DFT (PBEsol) predicts that LaNiGe (P4/nmm) (remark: without LO-TO splitting) has a highest zone-center phonon of 218 cm⁻¹.

Experimentally, unstrained BeO (P63mc) has a band gap of 10.6 eV. HSE06 hybrid DFT gives beta-beryllium oxide (+2% uniaxial strain along [110], other dimensions held) a calculated band gap of 8.97 eV.

r2SCAN+SOC predicts that AlB₃N₂As₂ (Cmm2) has a volume of 10.7 Å³ per atom.

DFT-LDA gives YAgZnAl₂ (I4mm) a volume of 18.2 Å³ per atom.